Calculated properties

We ran r²SCAN with HSE06 band edges on a largely disordered Zn<sub>3</sub>Nb gate on ZrO<sub>2</sub>, interfacial oxygen 4.5 nm⁻² (remark: a learned potential made the glass; doubtful) and found that its p-SBH is 3.627 eV. When a crystalline ZrAlN<sub>2</sub> gate on HfO<sub>2</sub>, interfacial oxygen 2 nm⁻² is calculated with r²SCAN with HSE06 band edges (remark: a learned potential made the glass; doubtful), the p-SBH is 4.506 eV. We ran r²SCAN with HSE06 band edges on a largely disordered Sr<sub>3</sub>Ti gate on HfO<sub>2</sub> (remark: a learned potential made the glass; doubtful) and found that its p-SBH is 4.627 eV. We ran r²SCAN with HSE06 band edges on a crystalline Mo<sub>3</sub>NbC<sub>4</sub> gate on ZrO<sub>2</sub>, interfacial oxygen 4.5 nm⁻² (remark: a learned potential made the glass; doubtful) and found that its p-SBH is 3.695 eV. We ran r²SCAN with HSE06 band edges on a crystalline Zr<sub>3</sub>TaN<sub>4</sub> gate on ZrO<sub>2</sub>, interfacial oxygen 4.5 nm⁻² (remark: a learned potential made the glass; doubtful) and found that its p-SBH is 3.764 eV. We ran r²SCAN with hybrid band edges on amorphous Nb0.9Si0.1O2.45 on GaN (remark: a learned potential made the glass) and found that its valence band offset of GaN with respect to Nb<sub>0.9</sub>Si<sub>0.1</sub>O<sub>2.45</sub> is 1.164 eV. When crystalline HfW on amorphous Al2O3 is calculated with r²SCAN with HSE06 band edges (remark: a learned potential made the glass; doubtful), the p-SBH is 4.721 eV. We ran r²SCAN with HSE06 band edges on a Sn<sub>3</sub>Pt gate on HfSiO<sub>4</sub> (remark: a learned potential made the glass; doubtful) and found that its p-SBH is 4.184 eV. We ran r²SCAN with HSE06 band edges on a crystalline Ni<sub>3</sub>Mo gate on ZrO<sub>2</sub>, interfacial oxygen 4.5 nm⁻² (remark: a learned potential made the glass; doubtful) and found that its p-SBH is 3.33 eV. We ran r²SCAN with HSE06 band edges on a crystalline Nb<sub>3</sub>Mo gate on HfO<sub>2</sub> (remark: a learned potential made the glass; doubtful) and found that its p-SBH is 4.016 eV. We ran r²SCAN with HSE06 band edges on largely disordered Al3Pb on amorphous HfO2 (remark: a learned potential made the glass; doubtful) and found that its p-SBH is 4.34 eV. We ran r²SCAN with hybrid band edges on the Hf<sub>0.7</sub>Ti<sub>0.3</sub>O<sub>2</sub>/GaN heterojunction (remark: a learned potential made the glass) and found that its valence band offset of GaN with respect to Hf<sub>0.7</sub>Ti<sub>0.3</sub>O<sub>2</sub> is 0.955 eV. We ran r²SCAN+rVV10 with HSE06 band edges on the Pd(111)–PbI<sub>2</sub> monolayer interface (remark: the sheet didn't stay whole; this method failed a lab check: a barrier's change between two contacts, against spectra) and found that its p-SBH is 1.795 eV. When a largely disordered Pt<sub>3</sub>Zr gate on ZrO<sub>2</sub>, interfacial oxygen 7 nm⁻² is calculated with r²SCAN with HSE06 band edges (remark: a learned potential made the glass; doubtful), the p-SBH is 2.625 eV. When a BiOs gate on HfO<sub>2</sub> is calculated with r²SCAN with HSE06 band edges (remark: a learned potential made the glass; doubtful), the p-SBH is 3.577 eV. When a crystalline Hf<sub>3</sub>TiN<sub>4</sub> gate on ZrO<sub>2</sub>, interfacial oxygen 7 nm⁻² is calculated with r²SCAN with HSE06 band edges (remark: a learned potential made the glass; doubtful), the p-SBH is 3.668 eV. When a crystalline HfYC<sub>2</sub> gate on ZrO<sub>2</sub> is calculated with r²SCAN with HSE06 band edges (remark: a learned potential made the glass; doubtful), the p-SBH is 4.411 eV. When a crystalline Tc<sub>3</sub>Ni gate on Al<sub>2</sub>O<sub>3</sub>, interfacial oxygen 7 nm⁻² is calculated with r²SCAN with HSE06 band edges (remark: a learned potential made the glass; doubtful), the p-SBH is 3.001 eV. We ran r²SCAN with HSE06 band edges on crystalline Ti3AlN4 on amorphous HfO2 with 2 O/nm² between them (remark: a learned potential made the glass; doubtful) and found that its p-SBH is 3.956 eV. When largely disordered HfPt on amorphous HfSiO4 with 2 O/nm² between them is calculated with r²SCAN with HSE06 band edges (remark: a learned potential made the glass; doubtful), the p-SBH is 4.589 eV. We ran r²SCAN with HSE06 band edges on a largely disordered NbTl gate on ZrO<sub>2</sub>, interfacial oxygen 4.5 nm⁻² (remark: a learned potential made the glass; doubtful) and found that its p-SBH is 3.725 eV. When a crystalline W<sub>3</sub>HfN<sub>4</sub> gate on Al<sub>2</sub>O<sub>3</sub>, interfacial oxygen 4.5 nm⁻² is calculated with r²SCAN with HSE06 band edges (remark: a learned potential made the glass; doubtful), the p-SBH is 3.415 eV. When Ru3Ti on amorphous Al2O3 is calculated with r²SCAN with HSE06 band edges (remark: a learned potential made the glass; doubtful), the p-SBH is 4.13 eV. When crystalline Ir3Pt on amorphous ZrO2 with 4.5 O/nm² between them is calculated with r²SCAN with HSE06 band edges (remark: a learned potential made the glass; doubtful), the p-SBH is 2.287 eV.